{"formula": "Zr", "sg": "No. 225", "case": "(110)-oriented surface, 4.7 Å film", "xc": "r2SCAN", "surface energy per unit area [J m-2]": 1.72, "measured": "Zr (α (hcp), P63/mmc): mean surface energy 1.9 J/m²"}
{"formula": "Pb6STe5", "sg": "No. 164", "case": "(10-10)-oriented surface, 7.8 Å film", "xc": "r2SCAN", "surface energy per unit area [J m-2]": 0.35}
{"formula": "NaLi4NBr2", "sg": "No. 166", "case": "(11-20)-oriented surface, 5.7 Å film", "xc": "PBEsol", "surface energy per unit area [J m-2]": 0.31}
{"formula": "TaV5C6", "sg": "No. 12", "case": "(010)-oriented surface, 13.3 Å film", "xc": "r²SCAN+D3(BJ)", "surface energy per unit area [J m-2]": 3.71}
{"formula": "Mg2IrSi2", "sg": "No. 127", "case": "(100)-oriented surface, 15.5 Å film", "xc": "MS1", "remark": "doubtful: it includes the strain energy of another functional's geometry", "surface energy per unit area [J m-2]": 1.73}
{"formula": "HfAu5", "sg": "No. 65", "case": "(010)-oriented surface, 18.1 Å film", "xc": "HISS", "remark": "doubtful: it includes the strain energy of another functional's geometry", "surface energy per unit area [J m-2]": 1.06}
{"formula": "MgNi4As2", "sg": "No. 136", "case": "(001)-oriented surface, 3.7 Å film", "xc": "r2SCAN", "surface energy per unit area [J m-2]": 1.41}
{"formula": "RbO4Br", "sg": "No. 62", "case": "(100)-oriented surface, 14.1 Å film", "xc": "HSE06", "surface energy per unit area [J m-2]": 0.16}